First-principles data

monoclinic HfO2 (space group P21/c), Tc on Hf's site, charge 0, spin 3/2, about C1 symmetry, nucleus: Hf with 7 O at 2.05 to 2.27 Å, 3.35 Å from the atom with the most spin; HSE06 (remark: hardly checked against measurements for such a metal; the isotropic part lacks core polarization); Hf-177 isotropic HFCC: 6.50 MHz; axial part (A∥ − A_iso)/2 of the ¹⁷⁷Hf hyperfine tensor: 0.36 MHz